Calculated properties

DFT-LDA predicts that In6Ga4Al2As9N3 (P3m1) (remark: doubtful: it includes the strain energy of another functional's geometry) has a mixing energy relative to In3Ga2AlAs6 and In3Ga2AlN6 in the P3m1 structure of 217.1 meV per atom.